{"formula": "S4Se6Sn3Ti2", "sg": "Cm", "xc": "PET-OMat-S+D3(BJ) (machine-learned potential)", "shear modulus (Hill average) [GPa]": 21.18, "Young's modulus (Hill average) [GPa]": 53.40, "Poisson's ratio (Hill average)": 0.261}
{"formula": "Mg-Au-Zn compound Mg3Au2Zn", "sg": "P4/mmm", "xc": "SevenNet-0 (machine-learned potential)", "shear modulus (Hill average) [GPa]": 12.30, "Young's modulus (Hill average) [GPa]": 34.87, "elastic constant C11 [GPa]": 76.56, "elastic constant C12 [GPa]": 70.24, "elastic constant C13 [GPa]": 66.89, "elastic constant C33 [GPa]": 75.47}
{"formula": "hafnium niobium platinum germanide (Hf3NbPt4Ge4)", "sg": "Pm", "xc": "MACE-MPA-0 (machine-learned potential)", "shear modulus (Hill average) [GPa]": 72.48, "Young's modulus (Hill average) [GPa]": 193.3, "highest zone-centre vibration of the computed cell [cm⁻¹]": 230.2, "energy of mixing from HfPtGe and NbPtGe in the Pnma structure [meV/atom]": -0.715, "Poisson's ratio (Hill average)": 0.333, "longitudinal speed of sound in a polycrystal [km/s]": 4.546}
{"formula": "magnesium mercury zinc selenide (Mg2HgZnSe4)", "sg": "I-42m", "xc": "PET-OMat-S+D3(BJ) (machine-learned potential)", "shear modulus (Hill average) [GPa]": 16.88, "Young's modulus (Hill average) [GPa]": 45.64, "elastic constant C11 [GPa]": 65.69, "elastic constant C12 [GPa]": 45.61, "elastic constant C13 [GPa]": 44.78, "elastic constant C33 [GPa]": 62.26}